DFT results

Crystal  Space group  Functional  Result
tr3-CaSi2  -  DFT-PBEsol  Debye temperature from elastic wave velocities 522.3 K
α-LiFeO2-type LiInO2  -  DFT-PBEsol  elastic tensor component C33 91.12 GPa; elastic tensor component C44 71.41 GPa; VRH Poisson's ratio 0.264; isotropic aggregate VP 5.510 km/s; transverse acoustic velocity vT in polycrystalline form 3.118 km/s; Debye temperature from elastic wave velocities 466.7 K
B3N2P  I-4m2, No. 119  DFT-PBEsol  mass density 3.330 g/cc; mean nearest-neighbour distance 1.669 Å; cell parameter a 2.772 Å; cell parameter along the c axis 11.86 Å; mean distance d_avg of the 4 nearest atoms from the P site 1.866 Å
L12 Pt3In  -  DFT-PBEsol  bulk modulus B0 229 GPa